Calculated properties

| compound | space group | system | method | remark | result | lab value |
|---|---|---|---|---|---|---|
| AlCu₅ | P6̄2m, no. 189 | - | PET-OMat-S (machine-learned potential) | - | heat of formation -0.1 eV atom⁻¹ | - |
| tetragonal SRO | I4/mcm, no. 140 | -1% uniaxial deformation along [001] | AM05 | - | electronic density of states near the Fermi level (within about 0.2 eV) 0.572 states/eV per atom; spin polarization ratio near the Fermi energy -14.39 %; largest local magnetic moment (spin contribution) 1.057 μB | unstrained SrRuO3 (perovskite, Pnma): ordered moment 1.4 μB (for Ru, neutron diffraction) |
| SrK₂O₂ | P3̄m1, no. 164 | - | mBEEF | doubtful: it relaxed to a cell whose proportions differ from the given one's by over 8% | volume 21 Å^3/atom | - |
| Al₄GaInN₃P₃ | Cm, no. 8 | +1.5% uniaxial deformation along [100] | DFT-r2SCAN | - | volume 16 Å^3/atom | - |
| ordered Mg₀.₅Cd₀.₂₅Zn₀.₂₅Se | R3m, no. 160 | - | SevenNet-l3i5 (machine-learned potential) | - | heat of formation -0.9 eV atom⁻¹ | - |
| Sr2Au3Ga | Pmm2 | - | DFT (LDA) | - | volume 24 Å^3/atom | - |
| InSiTe₃ | P3̄1m, no. 162 | -2.4% [11̄00] uniaxial strain, lateral dimensions fixed | MACE-MPA-0+D3(BJ) (machine-learned potential) | without LO-TO splitting | highest phonon wavenumber at q = 0 (without LO–TO splitting) 496 cm-1 | - |
| Li3CeBi2 | P-3m1 | - | DFT-PBEsol | - | largest local magnetic moment (spin contribution) 0.944 μB | - |